Calculated properties

## WSeTe, freestanding sheet, +1.5% biaxial strain in its plane
Stillinger-Weber (force field) results
lowest optical phonon at the zone centre (negative if imaginary): 130.3 cm⁻¹

## PbTi$_2$HfO$_6$ (space group P4/mmm, No. 123)
SevenNet-0 (machine-learned potential) results
lowest optical phonon at the zone centre (negative if imaginary): -205.8 cm⁻¹